r²SCAN+rVV10 predicts that the (010) surface of LaY3As4 (Cmmm) (ending in LaYAs2 over Y2As2) has a work function Φ of 3.7 eV. r²SCAN gives the (010) Sr$_{13}$Si$_{14}$O surface (C2/m) (Sr$_{13}$Si$_{14}$O-terminated, with Sr$_{13}$Si$_{14}$O beneath) a work function Φ of 3.3 eV. r²SCAN predicts that the (02$\bar{2}$1) SnIn$_4$MnS$_8$ surface (R3m) (terminated by S (out of 3 S), with S, In, 2 In (out of In$_2$Sn) and S beneath) has a work function Φ of 5.5 eV. r²SCAN gives the (011) surface of Ta6Mo5Mn (Immm) (ending in Mn over Ta) a work function Φ of 3.9 eV. r²SCAN gives the (001) Cu$_4$Zr$_3$Si$_4$ surface (Immm) (ZrSi$_2$-terminated, with Zr beneath) a work function Φ of 4.5 eV. r²SCAN predicts that the (10$\bar{1}$1) CuGePSe surface (R3m) (terminated by a half-occupied layer of Ge, with Se beneath) has a work function Φ of 5.5 eV. r²SCAN gives the (100) MoNb$_3$O$_8$ surface (Cm) (terminated by a half-occupied layer of O, with O and Nb beneath) a work function Φ of 5.7 eV. r²SCAN predicts that the (101) AlMgCa$_6$ surface (I4/mmm) (Ca-terminated, with Al beneath) has a work function Φ of 2.8 eV. r²SCAN predicts that the (112) CuZrSiP surface (P4/nmm) (P-terminated, with Zr beneath) has a work function Φ of 4.4 eV. r²SCAN predicts that the (001) surface of Ca2Ir2Si (C2/c) (ending in half a plane of Si over Ca) has a work function Φ of 3.0 eV. r²SCAN predicts that the (100) CoTaSi surface (Pnma) (Co-terminated, with Si beneath) has a work function Φ of 4.8 eV. r²SCAN predicts that the (001) Cr$_2$LaSi$_2$C surface (P4/mmm) (Si-terminated, with Cr$_2$C beneath) has a work function Φ of 4.6 eV. r²SCAN predicts that the (01-12) surface of Y2Co3Ni (R-3m) (ending in half a plane of Y over CoNi) has a work function Φ of 3.2 eV. r²SCAN gives the (001) ordered Zr$_{0.5}$Ti$_{0.5}$SiSe surface (P4mm) (Se-terminated, with Zr beneath) a work function Φ of 4.9 eV. r²SCAN predicts that the (001) double perovskite IrCoLa$_2$O$_6$ surface (La$_2$O$_2$-terminated, with 2 O beneath) has a work function Φ of 2.3 eV. r²SCAN predicts that the (001) Sc$_6$CP$_2$Se$_3$ surface (C2/m) (P-terminated, with Sc beneath) has a work function Φ of 5.2 eV. r²SCAN predicts that the (110) TaH$_2$ surface (Fm$\bar{3}$m) (terminated by a half-occupied layer of TaH$_2$, with TaH$_2$ beneath) has a work function Φ of 4.0 eV. r²SCAN predicts that a (110)-oriented surface of gersdorffite (NiAsS) (P2$_1$3) (S-terminated, with Ni$_2$AsS beneath) has a work function Φ of 5.4 eV. r²SCAN predicts that the (11$\bar{2}$0) Ru$_6$Li$_2$NaO$_{12}$ surface (P$\bar{6}$) (NaLi$_2$-terminated, with O beneath) has a work function Φ of 2.8 eV. r²SCAN+rVV10 gives the (211) surface of Pa3Sb4 (I-43d) (ending in half a plane of Sb over Sb and Pa) a work function Φ of 4.3 eV. r²SCAN predicts that the (10$\bar{1}$) Sc$_5$S$_6$ surface (C2/m) (Sc$_5$S$_6$-terminated, with Sc$_5$S$_6$ beneath) has a work function Φ of 3.2 eV. r²SCAN gives the (001) Sn$_2$Cr surface (Fddd) (Sn-terminated, with Cr beneath) a work function Φ of 4.2 eV. r²SCAN gives the (0001) La$_3$Ba$_2$Si$_7$ surface (P$\bar{6}$2m) (Ba$_2$Si$_4$-terminated, with La$_3$Si$_3$ beneath) a work function Φ of 3.0 eV. r²SCAN predicts that the (42-1) surface of Ag3BiSe4 (C2/m) (ending in Se over Ag3BiSe2) has a work function Φ of 5.0 eV. r²SCAN predicts that the (10$\bar{1}$0) PdTi$_2$C surface (P6$_3$/mmc) (terminated by Pd (out of Ti$_2$Pd), with 2 Ti (out of Ti$_2$Pd) and 2 C beneath) has a work function Φ of 4.2 eV. r²SCAN predicts that the (0001) Co$_2$Fe$_2$Ge surface (R$\bar{3}$m) (Co-terminated, with Fe beneath) has a work function Φ of 4.5 eV. r²SCAN predicts that the (001) Ga$_4$Zn$_3$PdSr$_2$ surface (P$\bar{4}$m2) (Sr-terminated, with Zn beneath) has a work function Φ of 2.5 eV. r²SCAN gives the (001) IrZrSi surface (Pnma) (Zr-terminated, with Si beneath) a work function Φ of 3.5 eV. r²SCAN gives the (0001) surface of Sc2Co3Ir (R-3m) (ending in half a plane of Sc over 3 Co) a work function Φ of 3.3 eV. r²SCAN predicts that the (111) Hg$_3$Zr surface (Pm$\bar{3}$m) (Hg3Zr-terminated, with Hg3Zr beneath) has a work function Φ of 4.1 eV. r²SCAN predicts that the (10$\bar{1}$1) MoB$_3$ surface (R$\bar{3}$m) (terminated by 2 B, with Mo, 2 B and Mo beneath) has a work function Φ of 5.9 eV. r²SCAN gives the (001) IrCo$_5$ surface (C2/m) (Ir-terminated, with Co beneath) a work function Φ of 4.9 eV.